Compound; Theory; Remark; Result
gas-phase reaction Al(N(CH3)2)2(EtCp) → Al(cyclo[C(CHCH3)CHCHCHCH])(N(CH3)2) + HN(CH3)2; optB88-vdW//PBE0-D3(BJ); not checked against measurements; reaction enthalpy at 298 K 213.5 kJ/mol
gas-phase reaction GaCl2(NHiPr) → GaCl2(NH2) + propene; ωB97M(2)//PBE0-D3(BJ); not checked against measurements; reaction enthalpy at 298 K 71.6 kJ/mol
the gas-phase protolysis IrCl(CO)3 + HCOOH → Ir(HCOO)(CO)3 + HCl; ωB97M-V//ωB97X-D3(BJ); this method missed its lab check on transition metals' reaction enthalpies; "reaction enthalpy at 298 K 42.6 kJ/mol; Gibbs energy of reaction at 100 °C and 1 bar 52.4 kJ/mol; Gibbs energy of reaction at 200 °C and 1 bar 54.9 kJ/mol; Gibbs energy of reaction at 300 °C and 1 bar 57.3 kJ/mol; Gibbs energy of reaction at 400 °C and 1 bar 59.6 kJ/mol"
gas-phase reaction La(OEt)3 + H2O → La(OH)(OEt)2 + EtOH; PBE0-D3(BJ); not checked against measurements; "reaction enthalpy at 298 K 8.6 kJ/mol; reaction entropy at 298 K and 1 bar 18 J/(mol K)"